Computed values

According to r²SCAN+rVV10//rev-vdW-DF2, the reaction SiHBr3* → SiBr3* + H* on Mo(321) (remark: the same calculation in rev-vdW-DF2 missed its lab check; it probably has a faster way to split; only an estimate, as no saddle converged; a reactant or product has no intact minimum) has a transition-state energy referenced to the vapor-phase reactant of -1.16 eV.